Simulation summary

| Crystal | Space group | System | Method | Remark | eQV_zz/h at the ¹⁷O nucleus [MHz] | Voronoi spin population of the atom [electrons] |
|---|---|---|---|---|---|---|
| baddeleyite-type HfO<sub>2</sub> | - | substitutional iridium impurity at the hafnium site, charge +2, spin 3/2, about C1 symmetry, nucleus: O with 1 Ir at 1.95 Å and 3 Hf at 2.28 to 2.57 Å, 1.95 Å from the atom with the most spin | r2SCAN on HSE06 geometries | the ground state is unsure | -4.37 | 0.228 |
| α-Al<sub>2</sub>O<sub>3</sub> | - | substitutional lanthanum impurity at the aluminum site paired with a substitutional lanthanum impurity at the aluminum site, charge -1, spin 1/2, about C1 symmetry, nucleus: O with 3 Al at 1.81 to 2.01 Å and 1 La at 2.45 Å, 2.45 Å from the atom with the most spin | r2SCAN on HSE06 geometries | - | 3.65 | 0.062 |
| monoclinic ZrO<sub>2</sub> | P2<sub>1</sub>/c | substitutional gold impurity at the zirconium site, charge +2, spin 1/2, about C1 symmetry, nucleus: O with 1 Au at 2.01 Å and 2 Zr at 2.18 to 2.26 Å, 2.64 Å from the atom with the most spin | r2SCAN on HSE06 geometries | - | -10.5 | 0.051 |
| ordered Hf<sub>0.5</sub>Zr<sub>0.5</sub>O<sub>2</sub> | Pc | substitutional strontium impurity at the hafnium site paired with a substitutional titanium impurity at the hafnium site, polar orthorhombic phase, Hf and Zr in alternate (001) planes, charge -1, spin 1/2, about C1 symmetry, nucleus: O with 1 O at 2.07 Å, 2 Zr at 2.15 to 2.40 Å and 2 Hf at 2.16 to 2.27 Å, 2.07 Å from the atom with the most spin | r2SCAN on HSE06 geometries | this charge is never the stable one | -5.52 | 0.361 |